Simulation summary

Fe<sub>2</sub>CoPt<sub>2</sub>Ni in P4mm by r2SCAN => magnetic moment 1.62 μB per atom
CdSnO3 in P21/m by PBEsol (remark: doubtful) => harmonic mean of the directional hole effective masses 0.713 m0
Al<sub>3</sub>BP<sub>3</sub>As in Pmm2, Si<sub>P</sub> (next to 2 Al and 2 B), 1/12 substitution by evGW@r2SCAN => calculated largest eigenvalue gap in the neighborhood of the Fermi level 0.547 eV, calculated energy gap between occupied and unoccupied states 0.547 eV
Cd<sub>5</sub>Se<sub>2</sub>Te<sub>3</sub> in Imm2, neutral Te<sub>Se</sub>, 30 atoms per supercell, pure elements as reference by r2SCAN => formation enthalpy 0.39 eV
Li2Mn3Te4 in Cm by PBEsol => magnetic moment 1.57 μB per atom
Mg<sub>3</sub>Ir<sub>2</sub>CuIn<sub>3</sub> in P-62m, (10-10) surface plane, thickness t = 13.2 Å by r2SCAN+D3(BJ)-ATM => calculated band-gap energy 0.00 eV
HfPtPd2 in I4/mmm, (100) surface, 9.9 Å film by rev-vdW-DF2 (remark: doubtful: it includes the strain energy of another functional's geometry) => specific surface energy 2.27 J/m^2
In<sub>2</sub>AlAs<sub>2</sub>Sb in I-4m2, (100) surface plane, thickness t = 10.8 Å by HSE06 => specific surface energy 0.53 J/m^2